Computed values

Compound  Symmetry  Theory  Calculated band-gap energy [eV]
hexagonal Sc5Sn3 intermetallic  P63/mcm, #193  r2SCAN+rVV10  0.00